[DD-RSH-CAM] cubic ordered Ga0.75Al0.25P in P-43m, #215, Sc(Ga) defect, atomically ordered alloy: minimum Sc–P interatomic distance in charge state 0 = 2.49 angstrom, scandium displacement from the lattice site in the 0 charge state = 0.02 angstrom